Computed values

trigonal Sr3OSe2 in P-3m1, trigonal by DFT-LDA -> volume 24.1 Å³ per atom
rhombohedral ZnHg6S2Se5 in R3m, rhombohedral, strained +1.12% in shear between [0001] and [1-100] by DFT (PBEsol) -> lowest optical phonon at the zone centre (negative if imaginary) 14.33 cm⁻¹
thortveitite-type V2Cd2O7 by M08-SO -> computed band gap 7.22 eV
Sc4As3Se in Pm-3m by BEEF-vdW -> energy of formation -1.43 eV per atom